DFT results

Within DFT-PBEsol, InAlN2 (space group P3m1) (uniaxially strained by +3% along [0001]) is found to have a mean strain normal to the load axis of -0.753 %.